Simulation summary

According to r2SCAN+rVV10, an N atom (bonded to 2 N, and to Rh of the surface) of intact adsorbed benzotriazole on clean Rh(111) surface (at a coverage of 1.01/nm²) has a shortest bond length N-N of 1.38 Å, a longest bond length N-N of 1.50 Å, a bond length N-Rh (to the surface) of 2.05 Å and a height above the adsorbate-free surface's top heavy atom of 2.0 Å.

According to r2SCAN+rVV10, an N atom (bonded to 2 N, and to Hf of the surface) of intact adsorbed benzotriazole on HfO2(-111) (monoclinic, hydroxylated, 2.3 terminal OH nm⁻² + 2.3 bridging OH nm⁻²) (at a coverage of 0.76/nm²) has a shortest bond length N-N of 1.30 Å, a longest bond length N-N of 1.34 Å, a bond length N-Hf (to the surface) of 2.42 Å and a height above the adsorbate-free surface's top heavy atom of 0.6 Å.